{"formula": "C_Se point defect in suspended monolayer 1T-HfSe2", "xc": "r²SCAN+rVV10", "remark": "depends on the cell's size; one charge is never the lowest in HSE06 (negative U); such values missed their lab check", "transition level above valence band (0/-1) [eV]": 0.21, "transition level below conduction band (0/-1) [eV]": 0.75, "transition level relative to the vacuum level (0/-1) [eV]": -5.69}
{"formula": "an extra Mo atom in hydrogenated amorphous silicon, with 10% H", "case": "mean over cells' lowest sites", "xc": "r²SCAN+rVV10 on r²SCAN geometries", "remark": "not checked against measurements; a learned potential made the glass; charge or spin leaves the guest in some cells", "transition level above valence band (+2/+1) [eV]": 0.20, "transition level above valence band (+1/0) [eV]": 0.40}
{"formula": "interstitial W inside the layer in free-standing monolayer WS2 (2H) under 2% biaxial compression", "xc": "HSE06 hybrid DFT", "remark": "the same atoms are lower as another defect; such values missed their lab check", "transition level above valence band (+1/0) [eV]": 0.25, "transition level below conduction band (+1/0) [eV]": 2.30, "transition level relative to the vacuum level (+1/0) [eV]": -5.78, "transition level above valence band (0/-1) [eV]": 2.56, "transition level below conduction band (0/-1) [eV]": -0.01, "transition level relative to the vacuum level (0/-1) [eV]": -3.48}
{"formula": "rhombohedral ZnInGaO4", "sg": "R3m, no. 160", "case": "vanadium incorporated on the indium sublattice", "xc": "DD-RSH-CAM", "remark": "less sure for a partly filled d or f shell; the host's gap may be too wide; this method missed its lab check", "transition level above valence band (+2/+1) [eV]": 1.36, "transition level below conduction band (+2/+1) [eV]": 3.11, "transition level above valence band (+1/0) [eV]": 2.40, "transition level below conduction band (+1/0) [eV]": 2.06}
{"formula": "O-adatom defect on free-standing monolayer SnS in the puckered phase", "xc": "r²SCAN+rVV10 + spin-orbit coupling", "remark": "one charge is never the lowest in HSE06 (negative U); such values missed their lab check", "transition level above valence band (+1/0) [eV]": -0.09, "transition level below conduction band (+1/0) [eV]": 1.87, "transition level relative to the vacuum level (+1/0) [eV]": -5.05, "transition level above valence band (0/-1) [eV]": 1.62, "transition level below conduction band (0/-1) [eV]": 0.16, "transition level relative to the vacuum level (0/-1) [eV]": -3.34}
{"formula": "S-for-Se substitution in a freestanding monolayer of GaSe", "xc": "dielectric-dependent range-separated hybrid r²SCAN", "remark": "the defect holds the carrier little better than the perfect sheet does; such values missed their lab check", "transition level above valence band (+1/0) [eV]": 0.17, "transition level below conduction band (+1/0) [eV]": 3.57, "transition level relative to the vacuum level (+1/0) [eV]": -6.63, "transition level above valence band (0/-2) [eV]": 3.87, "transition level below conduction band (0/-2) [eV]": -0.13, "transition level relative to the vacuum level (0/-2) [eV]": -2.93}
{"formula": "zinc-blende InAs", "sg": "F-43m", "case": "Sr on In's site", "xc": "HSE06 hybrid DFT", "remark": "spin-orbit coupling matters here, and is left out; this method missed its lab check", "transition level above valence band (0/-1) [eV]": 0.24, "transition level below conduction band (0/-1) [eV]": 0.19}
{"formula": "low quartz (SiO2)", "case": "gadolinium incorporated on the silicon sublattice", "xc": "DD-RSH-CAM", "remark": "a charge may not be stable; the carriers may be the host's own; the host's gap may be too wide; this method missed its lab check; 4f levels left out", "transition level above valence band (+1/0) [eV]": 3.65, "transition level below conduction band (+1/0) [eV]": 7.27}
{"formula": "rhombohedral LiNbO3", "sg": "R3c, no. 161", "case": "arsenic incorporated on the lithium sublattice", "xc": "DD-RSH-CAM", "transition level above valence band (+4/+2) [eV]": 3.92, "transition level below conduction band (+4/+2) [eV]": 2.38}
{"formula": "monoclinic HfO2", "sg": "P21/c", "case": "Se on O's site, on the O site with 3 Hf neighbours at a mean 2.08 Å, net spin 0 μB at charge 0 and 1 μB at charge -1", "xc": "DD-r²SCAN", "transition level above valence band (0/-1) [eV]": 6.04, "transition level below conduction band (0/-1) [eV]": 0.54}
{"formula": "Ge", "case": "substitutional silver atom, net magnetization 1 μB (q = -2), 0 μB (q = -3)", "xc": "HISS", "remark": "this method missed its lab check", "transition level above valence band (-2/-3) [eV]": 0.91, "transition level below conduction band (-2/-3) [eV]": 0.15}
{"formula": "2H-WSe2", "case": "silicon incorporated on the selenium sublattice", "xc": "DD-RSH-CAM", "transition level above valence band (0/-1) [eV]": 0.59, "transition level below conduction band (0/-1) [eV]": 0.92}
{"formula": "ferroelectric orthorhombic ZrO2", "case": "manganese in an interstitial position", "xc": "HSE06 hybrid DFT", "remark": "a lower state may be missing; less sure for a partly filled d or f shell; the host's gap may be too narrow; this method missed its lab check", "transition level above valence band (-1/-2) [eV]": 5.08, "transition level below conduction band (-1/-2) [eV]": 0.44}
{"formula": "α-Al2O3", "sg": "R-3c", "case": "Be on Al's site, in its lowest form at each charge", "xc": "HSE06 hybrid DFT", "remark": "not checked against measurements", "transition level above valence band (0/-1) [eV]": 1.18, "pressure coefficient of the transition level's height above the valence band (0/-1) [meV/GPa]": -4, "pressure coefficient of the transition level's depth below the conduction band (0/-1) [meV/GPa]": 56}
{"formula": "a vacancy of S in free-standing monolayer GeS (puckered)", "xc": "r²SCAN+rVV10", "remark": "such values missed their lab check", "transition level above valence band (+1/0) [eV]": 0.04, "transition level below conduction band (+1/0) [eV]": 1.94, "transition level relative to the vacuum level (+1/0) [eV]": -5.29, "transition level above valence band (0/-1) [eV]": 1.75, "transition level below conduction band (0/-1) [eV]": 0.23, "transition level relative to the vacuum level (0/-1) [eV]": -3.59}
{"formula": "zinc-blende GaAs", "sg": "F-43m", "case": "interstitial Fe", "xc": "DD-RSH-CAM", "remark": "a lower state may be missing; spin-orbit coupling matters here, and is left out; less sure for a partly filled d or f shell; this method missed its lab check", "transition level above valence band (+2/+1) [eV]": 0.80, "transition level below conduction band (+2/+1) [eV]": 0.77}